| compound | space group | system | theory | remark | result |
|---|---|---|---|---|---|
| SiBr2N(CH3)2 adsorbed on Si-terminated Mo3Si(110) | - | - | optB88-vdW//rev-vdW-DF2 | the same calculation in rev-vdW-DF2 missed its lab check | formation energy w.r.t. CH4(g), NH3(g), SiH4(g), HBr(g) and H2(g) -2.13 eV |
| amorphous InGaZnO4 (cooled at 3 K/ps) | - | Ga atom (bonded to 5 O; 3.12 Å from the defect) at an O vacancy (charge +2; the missing O was bonded to 3 In; nearest metals In at 2.3 Å, In at 2.6 Å, In at 2.7 Å, Ga at 2.8 Å and Ga at 3.1 Å) | r2SCAN | not checked against measurements; a learned potential made the glass; without the cell's charged background, about 0.2 eV higher per unit of positive charge; with the core hole its sign may differ | Ga 1s BE shift (initial state only) vs. mean Ga BE of the defect-free film 0.26 eV; Ga 1s binding energy shift in the initial-state approximation, relative to the same atom without the defect 0.08 eV |
| otherwise hydrogen-terminated Si(001) 2x1 surface | - | reaction SiH3* → SiH* + H2(g) (elimination from an adsorbed fragment; the group's H leaves with one of its own H atoms) at the two atoms of one dimer (Ge-SiH3 and Ge-H), 2.36 nm² cell | r2SCAN+rVV10 | other bonds change too | zero-point energy correction to the reaction energy to the separated products -0.17 eV |
| IrAl | Pm-3m, no. 221 | free-standing 1.84 nm diameter [110] nanowire, 84 atoms per repeat, as Al42Ir42 | r2SCAN | - | N(E_F) 0.284 states/(eV atom) |
| otherwise H-covered Si(001)-2×1 with rebonded SB steps | - | reaction PCl3(g) → PCl2* + Cl* (dissociative adsorption) at two neighbouring rebonded atoms at a step's foot (bare Si and bare Si), 4.73 nm² cell | r2SCAN+rVV10 | - | d(P-Si) of the new bond, product 2.30 Å; d(Cl-Si) of the new bond, product 2.09 Å |
| layered hexagonal (held flat) ZnO with Mg on 25% of the cation sites, with the dopants filling adjacent basal planes in turn | - | stress-free, Zn36Mg12O48 cell | HSE06 on r2SCAN+rVV10 geometries | this method missed its lab check | calculated bandgap energy (counting any defect levels) 2.87 eV |
| gas-phase reaction Al(CH3CH(CH2)CH3)2(hfac) → Al(CH3CH(CH2)CH3)(hfac) + CH3CH(CH2)CH3 | - | hfac: hexafluoroacetylacetonate | r2SCAN+rVV10//PBE0-D3(BJ) | not checked against measurements | reaction enthalpy at 298 K 211.5 kJ/mol |
| amorphous Ta2O5 with 4.7 OH/nm² | - | reaction EtOH → OEt* + H* (by O-H scission; EtOH = ethanol), 1.27 nm² cell, gas at 10 Pa | transition-state theory on ωB97M-V//r2SCAN+rVV10 | r2SCAN+rVV10 missed its lab check on sticking probabilities; a lower path may exist; one patch of a glass that a learned potential made; the slab has a lower form; with estimated vibrations | log10 of the surface reaction rate constant relative to the adsorbed state, k in s⁻¹, T = 250 °C 5.1 |
| the gas-phase dissociation HfCl4⁺ → HfCl3⁺ + Cl | - | - | ωB97M-V//ωB97X-D3(BJ) | not checked against measurements | dissociation energy D_0 1.59 eV |
| O-site co-substituted α-PbO2-type TiO2 (1 N + 1 F, 8-f.u. cell) | - | lowest arrangement found, stress-free, space group P1 | r2SCAN+rVV10 | not checked against measurements; the α-PbO2-type cell's phonons weren't tested | smallest unit cell dimension 4.547 Å; second-longest lattice constant 4.911 Å; length of the longest unit-cell vector 5.517 Å; V/Z 30.80 Å³; maximum displacement from an ideal lattice site 0.24 Å |
| MoO2Cl* → MoOCl* + O* on the Si-terminated tetragonal MoSi2(112) surface | - | - | harmonic transition-state theory on r2SCAN+rVV10//rev-vdW-DF2 | the same calculation in rev-vdW-DF2 missed its lab check on barriers; the saddle has no imaginary mode on a rigid slab | log10 k_b (s⁻¹ per site, unit coverages) at 300 °C 2.3 |
| RhAl | Pm-3m, no. 221 | free-standing 0.63 nm thick (110) film, 3 atomic layers, with 8 Cl atoms/nm² adsorbed in an ordered layer on the top face | RPBE on rescaled r2SCAN geometries | not checked against measurements; the adsorbed atoms are so close that they probably repel and overlap | chlorine adsorption energy ΔE_ads per adatom (referenced to ½ Cl2, negative if favorable, without zero-point correction) -1.39 eV |
| the gas-phase reaction Se(OtBu)2 + NH3 → Se(NH2)(OtBu) + tBuOH | - | - | transition-state theory on ωB97M-V | not checked against measurements; the barrier from the reactants' complex may be much higher | log10 of the pseudo-first-order rate constant in s⁻¹ at 100 Pa of co-reactant and 200 °C -14.9; log10 of the pseudo-first-order rate constant in s⁻¹ at 100 Pa of co-reactant and 300 °C -11.9; log10 of the pseudo-first-order rate constant in s⁻¹ at 100 Pa of co-reactant and 400 °C -9.8 |
| gaseous InFI2 | - | name: fluorodiiodoindium | PBE0-D3(BJ)//ωB97X-D3(BJ) | not checked against measurements; probably a little low, as the bonds to iodine come out too short | VEA 1.28 eV; anion VDE 3.17 eV |
| lone Ir adatom on an Cr-doped Ir(111) surface (1/4 of top-layer sites substituted) | - | - | RPBE | the same calculation in r2SCAN+rVV10 missed its lab check on metal adatoms; the added element's arrangement is assumed | energy change on adsorbing an isolated atom on the surface (negative if bound) -5.176 eV |
| decomposition of adsorbed Mo(CO)(NO) to adsorbed Mo(CO) and adsorbed NO on the Mo(321) surface | - | - | optB88-vdW//rev-vdW-DF2 | this method puts whole depositions too far uphill | reaction energy with each species adsorbed separately 0.45 eV |
| shorted metal-ferroelectric-metal structure of Pca2_1 HfO2(001) with Ti-terminated TiN(111) as top and bottom electrodes | - | 6 cation planes thick, rock-salt TiN strained to fit the film, abrupt single-domain model, polarization counted from cubic fluorite | LDA on r2SCAN+rVV10 geometries | the same calculation in HSE06 missed its lab check; the film is so thin that its interfaces distort its middle | E_C − E_F at the interface that the polarisation points away from 0.88 eV; electron injection barrier at the electrode to which the polarization points 0.98 eV; φ_Bp at the interface where P points from the electrode into the film 3.40 eV; φ_Bp at the interface where P points from the film into the electrode 3.30 eV |
| substitutional point defect Si_N in an unsupported h-BN monolayer | - | - | HSE06 | depends on the cell's size; a lower bound, as the guest's own compounds aren't counted; not checked against measurements | E_form of the neutral defect, B-rich, Si reference: diamond-structure bulk 5.06 eV; E_form of the neutral defect, N-rich, Si reference: diamond-structure bulk 7.73 eV |
| a-SiN:H with 20 at.% H (Si44N62H26 model) | - | one HF molecule | transition-state theory on r2SCAN on r2SCAN+rVV10 geometries | not checked against measurements; the glass is a bond-switching model; for the intact gas, which may also react with the glass; may be too low, as a cell with no path isn't counted; uncertain by an order of magnitude or more; a real film may be far more permeable; in some cells one of the path's saddles is unconfirmed, so the barrier may be too low | lg P at 200 °C (permeability P in mol/(m·s·Pa), dilute permeant, median over 3 cells) -19.4; lg P at 400 °C (permeability P in mol/(m·s·Pa), dilute permeant, median over 3 cells) -18.2 |
| first intermediate in the aqueous cleavage of the Si-Ge bond of SiH2(OH)-Ge(SiH3)3 (a cluster model of SiGe) by F⁻ | - | 3 further explicit waters, etchant at 1 mol/L, associative path; at this point: adduct | ωB97M-V/SMD//B3LYP-D4 | - | Wiberg bond index of the Si–Ge bond to the leaving group 0.65; IAO charge on the central Si atom 1.16 e; IAO charge q(Ge) of the leaving atom -0.43 e; Si-F Wiberg bond order (new bond) 0.40 |
| α-cristobalite SiO2(101) with 4.9 OCH3 per nm² | - | recoil ejection of O(CH3) from the surface, kick along the outward normal to the group O(CH3) as a whole, which has 1 O-Si bond to the surface and whose O lies 1.83 Å below the highest atom, 1.63 nm² cell at 0 K, one trajectory after a recoil of 7.224 eV | r2SCAN molecular dynamics | - | potential energy gained by the system at time 7.94 fs 1.68 eV; potential energy gained by the system at time 18.71 fs 3.69 eV; potential energy gained by the system at time 32.19 fs 5.06 eV; potential energy gained by the system at time 54.69 fs 5.99 eV; potential energy gained by the system at time 89.19 fs 6.12 eV; potential energy gained by the system at time 132.69 fs 5.76 eV |
| amorphous HfO2 surface with an F coverage of 6.7 nm⁻² | - | etch step *HfF5 + *O + HF(g) + H2O(g) → *HfF5-F + *O-H + H2O(g) (HF splitting its H-F bond over HfF5 and O, with H2O as the proton's relay), at a site where one Hf atom starts bonded to F at 1.89, F at 2.06, F at 2.09, F at 2.15, F at 2.16, O at 1.96 Å, 1.19 nm² cell | RPBE//r2SCAN+rVV10 | not checked against measurements; one patch of a glass that a learned potential made; one site of one small amorphous model; the surface is metastable, as it has a lower form | joint adsorption energy of both molecules prior to reaction, with negative values for bound states -0.98 eV; E_rxn, isolated reactants to isolated products -0.18 eV; E_rxn at the best site found, isolated reactants to isolated products -0.21 eV; energy of reaction from the isolated reactants to the adsorbed products, without desorption -0.80 eV |
| amorphous indium-zinc oxide (5:1 In:Zn) | - | In atom (bonded to 6 O at 2.07 to 2.50 Å), defect-free, quenched sample 2 | LAK on r2SCAN geometries | such values missed their lab check, which had only other elements; a learned potential made the glass; the sign means little, as η is near 1 | ¹¹⁵In NMR quadrupolar coupling parameter C_Q 227 MHz |
| amorphous Al2O3 with 7.2 OH groups/nm² | - | C atom (in a molecule with no bond to the surface; bonded to H and 2 C; one of 5 alike) of intact adsorbed PhSH, coverage 0.90 per nm² | r2SCAN on r2SCAN+rVV10 geometries | one small patch, and a learned potential made the glass; the surface is metastable, as it has a lower form | Bader effective charge of carbon in the ground state -0.04 e; QTAIM charge of C in the presence of the core hole, including the hole's charge -1.23 e; core-hole-induced increase in the adsorbate's Bader electron count (overestimates CT) 0.08; initial-state C 1s CLS range over like atoms (max − min) 0.25 eV |
| La–Ti co-doped polar o-phase ZrO2 (Pca2_1) with La on 12.5% and Ti on 6.25% of cation sites, compensated by vacancies on 3.12% of O sites | - | stress-free, one quasi-random Zr26La4Ti2O62 cell, single domain, axis 1 the long one and 3 along the polarization as counted from fluorite | r2SCAN+rVV10 | not checked against measurements; the polar phase is strongly distorted | elastic stiffness coefficient c44 (Voigt notation) 51 GPa; elastic stiffness coefficient c55 (Voigt notation) 49 GPa; elastic stiffness coefficient c66 (Voigt notation) 64 GPa |
| free-standing ZrO2 slab (parent phase: antipolar orthorhombic Pbca, orientation: (100), cation layers: 6) | - | indexed on a 10.1 × 5.3 × 5.1 Å cell, with 1 HF taken up on each face per 27 Å² cell | HSE06 on r2SCAN+rVV10 geometries | not checked against measurements; sensitive to the arrangement of H | absolute vacuum-level difference between the two surfaces 0.02 eV; ionization energy shift with respect to the bare film (referenced to the bulk band edge, average of both faces) 0.61 eV |
| CH2NH(a) → CHNH(a) + H(a) on NiAl(110)-Al/Ni | - | - | optB88-vdW//rev-vdW-DF2 | not checked against measurements | reaction energy with each species adsorbed separately 0.09 eV |
| W(110) (clean surface) | - | reaction HfCp(NMe2)3 → C11H22HfN3* + H* (by C-H scission; HfCp(NMe2)3 = (cyclopentadienyl)tris(dimethylamido)hafnium) at a full inhibitor layer of trimethoxy(propyl)silane (bound by Si(nPr)(OMe)3 → SiC5H13O2* + CH2O* + ½ H2; 2.0 per nm²), less one molecule per cell,, 1.48 nm² cell | r2SCAN+rVV10 | not checked against measurements; the reference layer relaxed to a lower form | ΔE‡ relative to the separated reactants -1.29 eV; activation barrier relative to the adsorbed state 0.56 eV; ΔE‡ shift of the TS level by the inhibitor (inhibited − uninhibited, best site on each) 1.93 eV; final-state energy with products adsorbed, relative to reactants at infinite separation -2.45 eV |
| fully passivated Ge(100)-2×1 with one OH on each dimer atom along one side of the row and one H on each along the other | - | band of the Ge-H stretch of GeH bonded to three Ge (3 modes per cell) at the reacting site before the step O-H* + HfCl4 → O-HfCl3* + HCl, 1.3 nm² cell | PBEsol | - | intensity-weighted harmonic frequency ΣI_iω_i/ΣI_i 2009 1/cm |
| I_Cu defect 1.8 Å below the Cu(100) surface | - | - | r2SCAN+rVV10 on rescaled rev-vdW-DF2 geometries | the same calculation in rev-vdW-DF2 missed its lab check on pure metals; metastable, as the impurity lies over 1 eV lower away from the site | E_sub (I from HI(g) − ½H2(g), Cu to Cu(s)) 2.82 eV; segregation energy E_seg with respect to the same type of site at a depth of 5.4 Å (negative if this site is favoured) 0.15 eV |
| clean TiN(100) | - | reaction [CH3S]* + MoCl5 → Cl* + [CH3S]MoCl4* at a full inhibitor layer of methanethiol (bound by MeSH → CH3S* + ½ H2; 6.2 per nm²), less one molecule per cell,, 1.78 nm² cell | rev-vdW-DF2//r2SCAN+rVV10 | not checked against measurements; from a constrained structure, not a true saddle; the top may be a constrained point on the way into the layer | ΔE‡ relative to the separated reactants -0.91 eV |
| non-crystalline Si3N4 with 4.3 surface NH2 and 4.3 surface NH per square nanometer | - | reaction N-H* + HfCl4 → N-HfCl3* + HCl at a full inhibitor layer of methanesulfonic acid (bound by MeSO3H + NH2* → CH3SO3* + NH3; 3.4 per nm²), less one molecule per cell,, 1.16 nm² cell | r2SCAN+rVV10 | an unconfirmed saddle; one patch of a glass that a learned potential made; the slab has a lower form | atoms-in-molecules (AIM) charge of the reacting H atom at the transition state 0.41 e; atoms-in-molecules (AIM) charge of the reacting Hf atom at the transition state 2.58 e; atoms-in-molecules (AIM) charge of the reacting Cl atom at the transition state -0.58 e |